DFT results

rev-vdW-DF2 predicts that NO on Cl-precovered Ir(111) (7.8 Cl/nm²) (1.03 nm² cell) (remark: the layer rearranges into a higher form than its reference, and a lower one may exist; the search may have missed a lower arrangement of the layer) has a nearest surface Ir distance from adsorbate N of 1.76 angstrom and an intra-adsorbate N–O bond length of 1.15 angstrom.